Simulation summary

Calculations on Zn4CdSSe4 (I-4m2) with PET-OMat-S (machine-learned potential) yield a lowest optical phonon at the zone centre (negative if imaginary) of 42.00 cm⁻¹. With DFT (PBEsol), we obtain for AgCo4 (I4/m) (+3% biaxial strain in the (001) plane) a volume of 11.8 Å³/atom. Calculations on WC-type ZrSe (P-6m2) with PET-OMat-S (machine-learned potential) yield a shear modulus (Hill average) of 76.68 GPa, a Young's modulus (Hill average) of 188.2 GPa, an elastic constant C11 of 175.0 GPa, an elastic constant C12 of 60.69 GPa, an elastic constant C13 of 85.13 GPa and an elastic constant C33 of 248.8 GPa. With DFT (r2SCAN), we obtain for Sb4Al3PAs6 (R3m) a formation energy of -0.10 eV/atom.